Computed values

Compound & Space group & Case & Theory & Remark & Result \\
\hline
CH3CH(CH3)OH(ads) on Mo(110) precovered with cyclopentadienyl (Cp) groups at 2.3 per nm² & - & 1.75 nm² cell & rev-vdW-DF2 & this method missed its lab check on clean surfaces; the clean surface's cell may differ in width & change in adsorption energy relative to the clean surface (positive = weaker binding) 0.22 eV \\
monoclinic ZrO2 & P21/c & Cu on Zr's site, net spin 2 μB at charge +1 and 1 μB at charge 0 & HSE06 & the same atoms are lower as another defect; from an extrapolated curve; such values missed their lab check & relaxation energy in charge state +1, from the equilibrium geometry of charge state 0 0.95 eV; mean number of phonons emitted (Huang–Rhys factor) on relaxing in charge state +1 from the charge 0 geometry 27 \\